Ge$_3$Sn in P3m1, neutral tin vacancy (V$_{\mathrm{Sn}}$) (site 2 of 2), 32 atoms per supercell / DFT-r2SCAN / average DOS within approximately ±0.4 eV of the Fermi level 0.231 states/eV per atom
Ti$_3$NbSi$_8$ in Amm2, substitutional arsenic on the silicon site (As$_{\mathrm{Si}}$) (next to 2 Nb, 4 Si and 2 Ti), 12.5% As doping / DFT-r2SCAN / average DOS within approximately ±0.4 eV of the Fermi level 0.399 states/eV per atom
hcp Al in P63/mmc, neutral H interstitial, 48-atom cell / DFT (LDA) (remark: doubtful) / average DOS within approximately ±0.4 eV of the Fermi level 0.435 states/eV per atom
MgTi$_2$O$_4$ in Cmcm / DFT-PBEsol / average DOS within approximately ±0.4 eV of the Fermi level 0.414 states/eV per atom
Si4GeC3 in P-43m, neutral C vacancy, 32-atom cell / DFT-PBE / average DOS within approximately ±0.4 eV of the Fermi level 0.047 states/eV per atom
MgZn in P6$_3$/mmc / DFT-PBEsol (remark: doubtful) / average DOS within approximately ±0.4 eV of the Fermi level 0.309 states/eV per atom
bcc elemental iron / DFT (LDA) / average DOS within approximately ±0.4 eV of the Fermi level 1.054 states/eV per atom / degree of spin polarisation around E$_F$ 31.90 % / highest spin magnetic moment among all atomic sites 2.171 μB; vs expt.: ordered moment = 2.2 μB (for Fe, polarized neutron diffraction)
ScZr$_2$CN$_2$ in P3m1, substitutional niobium on the zirconium site (Nb$_{\mathrm{Zr}}$) (next to 3 C and 3 N), 25% Nb doping / DFT-PBEsol / average DOS within approximately ±0.4 eV of the Fermi level 0.245 states/eV per atom
CoNiSi4 in P4/mmm, neutral Ni vacancy, 24-atom cell / DFT-PBEsol / average DOS within approximately ±0.4 eV of the Fermi level 0.239 states/eV per atom
LaRu$_2$Al$_2$B in P4/mmm / DFT (LDA) / average DOS within approximately ±0.4 eV of the Fermi level 0.411 states/eV per atom
Ta2NbSi6 in C222, neutral Ta-on-Nb antisite, 36-atom cell / WC / average DOS within approximately ±0.4 eV of the Fermi level 0.311 states/eV per atom
TaNb$_3$N$_4$ in Cm, substitutional oxygen on the nitrogen site (O$_{\mathrm{N}}$) (next to 6 Nb), 1 out of 12 / DFT-r2SCAN / average DOS within approximately ±0.4 eV of the Fermi level 0.121 states/eV per atom